According to DFT-PBE, orthorhombic ordered PbS₀.₇₅Se₀.₂₅ (Cmmm) has a volume per atom of 27.7 Å³ per atom.
At the DFT-PBE level, wurtzite cadmium selenide (+1% uniaxial strain along [0001]) shows a lowest Γ-point phonon frequency excluding acoustic modes (imaginary reported as negative) of 34.96 cm-1.
At the rev-vdW-DF2 level, tetragonal PbSnO₂ (P4mm) shows an a-axis lattice constant of 3.921 Å, a length of lattice vector c of 4.936 Å, a density ρ of 7.832 g/cm3 and an average nearest-neighbour interatomic distance of 2.259 Å.
According to DFT-PBE, cubic tungsten trioxide (-3% uniaxial strain along [110], other dimensions held) has a calculated bandgap of 0.59 eV. In experiments on unstrained WO3 (P21/c), the band gap is 2.7 eV (indirect).
According to LDA+SOC, a sheet of TaWTe₄ (-1% biaxial strain in its plane) has a work function Φ of 5.03 eV.
At the DFT-PBEsol level, tetragonal ordered KCd₀.₅Hg₀.₅F₃ (P4/mmm) (at 4.5 GPa) shows a volume per atom of 16.7 Å³ per atom.
According to rVV10, monoclinic ordered W₀.₅Mo₀.₅SSe (Cm) (+3.6% uniaxial strain along [001]) has a harmonic mean of the directional hole effective masses of 0.680 m_e.
According to DFT-PBE, Sn2ScTaO6 (P4/mmm) (remark: doubtful: it includes the strain energy of another functional's geometry) has a ΔHf of -2.20 eV per atom.
At the DFT (LDA) level, rhombohedral TiIn₃O₆ (R3) (+3.6% uniaxial strain along [11-20]) shows a density of states within about 0.2 eV of the Fermi energy of 0.359 states/eV per atom and a largest single-site spin moment (m_max) of 0.000 Bohr magnetons.
According to DFT-PBE, tetragonal Co₂NiSi₆ (I4/mmm) (+1% uniaxial strain along [110]) has a density of states within about 0.2 eV of the Fermi energy of 0.255 states/eV per atom, an energy relative to the unstrained structure of 0.573 meV/atom and a uniaxial stress (tension positive) of 1.242 GPa.
At the optB88-vdW level, a sheet of In2SeS (+0.5% biaxial strain in its plane) shows an electron effective mass of 0.21 m_e.
At the SevenNet-l3i5 (machine-learned potential) level, orthorhombic SrAg₂ (Imma) (+2% biaxial strain in the (001) plane) shows an energy relative to the unstrained structure of 3.020 meV/atom and a mean in-plane stress σ∥ (positive = tensile) of 0.880 GPa.
According to DFT-PBE, CuAl3 (R-3m) has an a-axis lattice constant of 2.832 Å, a length of lattice vector c of 26.16 Å, a density ρ of 3.961 g/cm3, an average nearest-neighbour interatomic distance of 2.664 Å, a shortest Cu–neighbor distance in the first coordination shell of 2.608 Å and a maximum distance from Cu to its first-shell neighbors of 2.832 Å.
At the DFT-PBE level, Ba3HfTi2O9 (Pmm2) (+2.4% biaxial strain in the (100) plane, other dimensions held) shows an energy relative to the unstrained structure of 13.03 meV/atom and a mean in-plane stress σ∥ (positive = tensile) of 6.169 GPa.
According to MACE-MPA-0 (machine-learned potential), rhombohedral GaAlNSb (R3m) (remark: doubtful: it relaxed to a cell whose proportions differ from the given one's by over 8%; without LO-TO splitting) has a highest Γ-point phonon frequency of 500 cm-1.
According to DFT-PBEsol, rhombohedral LuInGa₂O₆ (R3) (+1.6% biaxial strain in the (0001) plane, other dimensions held) has an electron effective mass of 0.24 m_e.
At the MACE-MPA-0 (machine-learned potential) level, orthorhombic ordered In₀.₅Ga₀.₅As₀.₅Sb₀.₅ (Pmm2) (on the lattice of InGaPSb) (remark: without LO-TO splitting) shows a highest Γ-point phonon frequency of 237 cm-1.
At the DFT (LDA) level, NiClI (R3m) shows a net magnetization of 0.58 μB/atom.
According to DFT-PBEsol, a sheet of vanadium(III) oxychloride (+1% biaxial strain in its plane) has a density of states within about 0.2 eV of the Fermi energy of 0.776 states/eV per atom, a spin polarization near EF of 99.83 %, a largest single-site spin moment (m_max) of 1.851 Bohr magnetons, an energy relative to the unstrained structure of 1.782 meV/atom and an avg. in-plane σ2D (tension > 0) of 1.571 N/m.
At the PW91 level, HfZrN2 (P-6m2) shows a density of states within about 0.2 eV of the Fermi energy of 0.270 states/eV per atom.
At the HSE06@PBE level, hexagonal InAlS₃ (P6₃/mmc) (+0.5% uniaxial strain along [11-20]) shows a calculated lowest direct bandgap of 2.203 eV.
At the DFT-PBEsol level, TiOsP (P-62m) shows a volume per atom of 13.6 Å³ per atom.
At the DFT-PBEsol level, NaCl-type zirconium monosulfide (remark: doubtful) shows a density of states within about 0.2 eV of the Fermi energy of 0.676 states/eV per atom.
According to DFT-PBE, wurtzite aluminum antimonide (P6₃mc) (on the lattice of GaSb) has a shear modulus (VRH average) of 28.52 GPa, a modulus of elasticity (Hill average) of 72.06 GPa, a c13 of 24.03 GPa, a c33 of 106.6 GPa and a c44 of 23.11 GPa. Experiment gives unstrained AlSb (F-43m) a shear modulus of 33 GPa (polycrystal, 298 K) and a Young's modulus of 83 GPa (polycrystal, 298 K).